Simulation summary

| compound | case | theory | remark | min(a_pc, b_pc, c_pc) [angstrom] | intermediate pseudocubic lattice parameter [angstrom] | pseudocubic long-axis length [angstrom] |
|---|---|---|---|---|---|---|
| lutetium and niobium co-doped o-HfO2 (Pbcn), dopant contents 3.12% Lu and 3.12% Nb of cation sites | zero stress, one Hf30LuNbO64 special quasirandom structure (SQS) | DFT (LDA) | not checked against measurements | 4.884 | 5.149 | 5.648 |
| monoclinic (P21/c) HfO2 with Sn on 3.12% of the cation sites and uncompensated vacancies on 1.56% of the O sites | stress-free, one quasi-random Hf31SnO63 cell | r2SCAN+rVV10 | not checked against measurements | 5.076 | 5.190 | 5.255 |
| polar orthorhombic (Pca21) Hf0.5Zr0.5O2 with Ce on 6.25% of the cation sites | clamped to the polar phase's (001) plane at -1% biaxial strain, in its own lowest orientation, one quasi-random Hf15Zr15Ce2O64 cell | DFT (LDA) | not checked against measurements | 4.974 | 5.080 | 5.163 |
| ZrO2 in the monoclinic P21/c structure, Sn content 6.25% of cation sites, uncompensated oxygen-vacancy content 1.56% of oxygen sites | zero stress, one Zr30Sn2O63 special quasirandom structure (SQS) | DFT-r2SCAN | not checked against measurements | 5.141 | 5.226 | 5.336 |
| strontium-doped HfO2 in the polar Pca2_1 phase, Sr on 3.12% of cation sites with compensating V_O on 1.56% of O sites | -2% biaxial strain relative to the polar phase's (001) plane, lowest-energy orientation for this phase, one Hf31SrO63 SQS cell | DFT-r2SCAN | not checked against measurements | 4.935 | 5.154 | 5.279 |
| antipolar orthorhombic HfO2 (Pbca) with 6.25% of the cations replaced by Sc and 3.12% of the anions by F | zero stress, one Hf30Sc2O62F2 special quasirandom structure (SQS) | DFT-r2SCAN | not checked against measurements | 5.006 | 5.068 | 5.227 |
| monoclinic HfO2 (P21/c), 6.25% Si on cation sites, with adjacent dopant planes stacked along the polar phase's c axis | relaxed lattice, Hf30Si2O64 simulation cell | DFT-r2SCAN | not checked against measurements | 5.095 | 5.115 | 5.342 |
| vacancy-compensated Ba-doped ZrO2 (monoclinic, P21/c) with 3.12% Ba on cation sites and 1.56% vacancies on O sites | -3% biaxial strain relative to the polar phase's (001) plane, lowest-energy orientation for this phase, one Zr31BaO63 SQS cell | r2SCAN+rVV10 | not checked against measurements | 4.910 | 5.133 | 5.408 |